First-principles data

Task: estimate the HSE06 hybrid DFT result for vacancy-compensated Na-doped wurtzite Zn0.67Mg0.33O (Na on 4.17% of cation sites, vacancies on 2.08% of O sites) (stress-free, one quasi-random Zn30Mg16Na2O47 cell) (remark: not checked against measurements).
Answer: open-circuit longitudinal sound velocity along the c axis 6.65 km/s

Q: What does r2SCAN+rVV10 give for wurtzite AlN with 8.33% Ca and 4.17% Ta on the cation sublattice (stress-free, one quasi-random Al42Ca4Ta2N48 cell)?
A: The open-circuit longitudinal sound velocity along the c axis is 9.54 km/s.